Simulation summary

Within r2SCAN+SOC, LaPt2Si2 [#69] (remark: doubtful: it relaxed to a cell whose proportions differ from the given one's by over 8%) is found to have a V/N of 18.2 Å^3/atom.